{"compound": "NiAl(110) with 4.3 F per nm² on its terrace", "system": "etch step *NiF + *F → NiF2(g) (the Ni is an adatom, and takes F from the terrace), 0.92 nm² cell", "method": "rev-vdW-DF2//r2SCAN+rVV10", "remark": "not checked against measurements; a higher saddle may lie on the way; the open-shell product is less sure", "overall barrier height with desorption, max(E_j − E_i) for state j after state i [eV]": 3.63}
{"compound": "monoclinic (P21/c) ZrO2 with Mg on 3.12% of the cation sites and compensating vacancies on 1.56% of the O sites", "system": "clamped to the polar phase's (111) plane at +2% biaxial strain, in its own lowest orientation, one quasi-random Zr31MgO63 cell", "method": "DFT (PBEsol)", "remark": "not checked against measurements", "energy relative to the polar orthorhombic Pca2_1 film [meV per formula unit]": -17.0}